DFT results

LaPrV2O6 in P4/mmm / CHGNet 0.3.0 (machine-learned potential) / C44: 39.91 GPa / Voigt-Reuss-Hill Poisson ratio ν_VRH: 0.393 / longitudinal wave speed cL in a polycrystal: 5.726 km s⁻¹ / polycrystalline shear wave velocity: 2.405 km s⁻¹ / elastic Debye temperature θD: 350.5 K
R8 Si in R-3 / PBEsol / C44: 61.77 GPa / Voigt-Reuss-Hill Poisson ratio ν_VRH: 0.214 / empirically estimated Vickers hardness: 9.149 GPa / longitudinal wave speed cL in a polycrystal: 7.954 km s⁻¹ / polycrystalline shear wave velocity: 4.800 km s⁻¹ / elastic Debye temperature θD: 605.9 K [expt.: Si (Fd-3m): Poisson's ratio = 0.22 (298 K), Vickers hardness = 11.7 GPa (175 g load), longitudinal speed of sound = 9 km/s (anisotropic), transverse speed of sound = 5.5 km/s; Si (diamond type, Fd-3m): Debye temperature = 625 K]